4H-SiC, (Mg_Si + C_i) complex, 4H polytype, charge -1, spin 1/2, on the quasi-cubic site of Si, about Cs symmetry, nucleus: C with 4 Si at 1.88 to 1.91 Å, 2.7 Å from the atom with the most spin, mean of 2 alike
functional: r2SCAN on HSE06 geometries
remark: in a test radical the isotropic part was over 25% off the all-electron value
isotropic ¹³C hyperfine coupling constant: 56.1 MHz
dipolar part of the ¹³C hyperfine interaction, (A∥ − A_iso)/2: 4.65 MHz

diamond (C), Au_C center, charge -1, spin 1, about C3v symmetry, nucleus: C with 3 C at 1.48 to 1.49 Å and 1 Au at 1.89 Å, 1.89 Å from the atom with the most spin
functional: PBEsol on HSE06 geometries
isotropic ¹³C hyperfine coupling constant: -2.47 MHz
dipolar part of the ¹³C hyperfine interaction, (A∥ − A_iso)/2: -0.76 MHz
∫(ρ↑ − ρ↓) dV over the atom's Voronoi cell: 0.020 electrons